Calculated properties

formula & space group & functional & result \\
\hline
SrPdSn4 & Cmcm & r2SCAN & Im ε_inter at ħω = 0.5 eV 110; Im ε_inter at ħω = 0.75 eV 67; Im ε_inter at ħω = 1 eV 43; Im ε_inter at ħω = 1.25 eV 34; Im ε_inter at ħω = 1.5 eV 33; Im ε_inter at ħω = 2 eV 20 \\
Ba2MnNbO6 & C2/c & r2SCAN+U shifted to the HSE06 gap & refractive index extrapolated to infinite wavelength 2.22; high-frequency relative permittivity 4.95; refractive index at 589 nm 2.34; optical birefringence (λ → ∞) 0.027; Δn at 589 nm 0.051; direct absorption edge (α = 1 μm⁻¹) 2.82 eV \\
TiW4 & C2/m & r2SCAN & bulk modulus K 269 GPa \\
YPd4Au & F-43m & r2SCAN & Im ε_inter at ħω = 3 eV 10; Im ε_inter at ħω = 5 eV 9.3 \\
Y4CoSn & C2/c & r2SCAN & formation energy per atom -0.35 eV/atom \\
UFeAs2 & P4/nmm & r2SCAN & ρλ figure of merit along the worst transport axis 524 ×10⁻¹⁶ Ω m² \\
TaV5Ir2 & P-4m2 & r2SCAN & Drude plasma energy ħΩ_p 3.87 eV; root-mean-square Fermi velocity 4.29 ×10⁵ m/s; ρ_0λ product 14.4 ×10⁻¹⁶ Ω m²; lowest plasma frequency ω_p 3.85 eV; plasma frequency along the direction where it is highest 3.91 eV; ρ × λ (best axis) 14.0 ×10⁻¹⁶ Ω m² \\
IrGa2 & Pnma & r2SCAN & ρλ figure of merit along the worst transport axis 39.1 ×10⁻¹⁶ Ω m² \\
Tl4TiSe4 & P21/c & r2SCAN+rVV10 & n(Tl 6s) per atom summed over filled states 1.8; mean energy of the filled thallium 6s states measured from the valence band edge -4.07 eV; n(Tl 6p) per atom summed over filled states 1.0; n(Ti 3d) per atom summed over filled states 2.7; mean energy of the filled titanium 3d states measured from the valence band edge -1.51 eV; n(Se 4p) per atom summed over filled states 4.5 \\
C4H6Ag2Mo4N6O13 & P-1 & r2SCAN+rVV10 & pressure derivative of the band gap -130 meV/GPa; calculated ∂E_g/∂(ln V) 4.20 eV; calculated hydrostatic deformation potential of the lowest direct gap (dE/d ln V) 4.15 eV; bulk modulus (K) 32.3 GPa \\
(C4N2S6F4)(AsF6)2 & P-1 & r2SCAN+rVV10 & formation energy per atom -1.34 eV/atom \\
C6H7ClO3 & Pnma & r2SCAN+rVV10 shifted to the HSE06 gap & RI at 589 nm (along a) 1.87; n (E ∥ b, λ = 589 nm) 1.51; c-axis refractive index at 589 nm 1.94 \\